Computed values

Q: What does r2SCAN+rVV10 give for As₄BaIn₂Sr₂ (C2/m)?
A: The elastic stiffness C46 is -3.7 GPa.

Q: What does DFT (r2SCAN) give for Fe3Ni4Ga (I4/mmm)?
A: The elastic stiffness C11 is 239 GPa, the elastic stiffness C12 is 152 GPa, the elastic stiffness C13 is 158 GPa, the elastic stiffness C33 is 274 GPa, the elastic stiffness C44 is 106 GPa and the elastic stiffness C66 is 130 GPa.

Task: estimate the r2SCAN+rVV10 result for Zr2AsTe2 (R-3m).
Answer: elastic stiffness C11 121 GPa, elastic stiffness C12 31.2 GPa, elastic stiffness C13 17.5 GPa, elastic stiffness C33 51.6 GPa, elastic stiffness C44 18.9 GPa and elastic stiffness C14 -7.1 GPa

Task: estimate the r2SCAN+rVV10 result for C₂₄H₂₂Cu₂I₂N₄ (P-1).
Answer: elastic stiffness C44 12.6 GPa, elastic stiffness C55 7.4 GPa, elastic stiffness C66 6.9 GPa, elastic stiffness C14 -0.2 GPa, elastic stiffness C15 2.8 GPa and elastic stiffness C16 1.4 GPa

Task: estimate the DFT (r2SCAN) result for Au₂In₂Sr (I4/mmm).
Answer: elastic stiffness C11 84.0 GPa, elastic stiffness C12 50.6 GPa, elastic stiffness C13 61.8 GPa, elastic stiffness C33 98.7 GPa, elastic stiffness C44 24.1 GPa and elastic stiffness C66 21.6 GPa

Task: estimate the DFT (r2SCAN) result for Ba2BiNbO6 (C2/m).
Answer: elastic stiffness C44 27.0 GPa, elastic stiffness C55 67.1 GPa, elastic stiffness C66 29.7 GPa, elastic stiffness C15 7.9 GPa, elastic stiffness C25 -15.4 GPa and elastic stiffness C35 -12.1 GPa

Q: What does r2SCAN+rVV10 give for C₃H₆S₄ (P2₁/c)?
A: The elastic stiffness C44 is 5.8 GPa, the elastic stiffness C55 is 6.8 GPa, the elastic stiffness C66 is 5.5 GPa, the elastic stiffness C15 is -0.2 GPa, the elastic stiffness C25 is -1.2 GPa and the elastic stiffness C35 is 2.4 GPa.

Q: What does r2SCAN+rVV10 give for C₁₀H₁₈CdN₄O₈ (C2/m)?
A: The elastic stiffness C44 is 3.8 GPa, the elastic stiffness C55 is 25.3 GPa, the elastic stiffness C66 is 0.9 GPa, the elastic stiffness C15 is 1.8 GPa, the elastic stiffness C25 is 0.7 GPa and the elastic stiffness C35 is -9.0 GPa.